First-principles data

U₂Ru₂Sn (space group P4/mbm, tetragonal), bismuth on the tin site, 1 in 6 by HSE06 => density of states N(E) averaged over approximately E_F ± 0.4 eV 0.967 states/eV per atom
HfGe₂Si₃N₈ (space group R3̄m, rhombohedral) by GW (G0W0@HSE06) => theoretical width of the largest electronic gap close to E_F 2.680 eV, theoretical E_gap (HOMO-LUMO) 2.680 eV
Nb₂CN (space group Cmc2₁, orthorhombic), arsenic on the nitrogen site, 1 in 8 by r²SCAN => a-axis length 5.801 angstrom, lattice parameter b 6.085 angstrom, unit-cell parameter c 5.274 angstrom, mean dopant-site bond length (CN = 6) 2.444 angstrom, per-atom volume change ΔV/V_0 4.074 %
In4PAs3 (space group Pmn21) by OFR2 (remark: doubtful: it includes the strain energy of another functional's geometry) => formation energy from the elements -0.31 eV/atom
Ba₂S (space group P4/nmm, tetragonal), neutral sulfur interstitial, 24-atom cell by HSE06 => density of states N(E) averaged over approximately E_F ± 0.4 eV 0.601 states/eV per atom
TaNbMoP₃ (space group Amm2, orthorhombic), neutral molybdenum antisite on the tantalum site, 30-atom cell by HSEsol => density of states N(E) averaged over approximately E_F ± 0.4 eV 0.269 states/eV per atom
Ca₂CrN₃ (space group P1̄, triclinic), scandium on the calcium site (site 1 of 2), 1 in 12 by HSE06 => theoretical width of the largest electronic gap close to E_F 1.474 eV, theoretical E_gap (HOMO-LUMO) 0.000 eV
TaRu3 (space group R-3m), (0001) surface, 8.8 Å film by r²SCAN => density of states N(E) averaged over approximately E_F ± 0.2 eV 0.854 states/eV per atom